orthorhombic Bi2PdRhSr2 (Ibam) by r2SCAN+rVV10 → atomic volume 27.3 Å^3/atom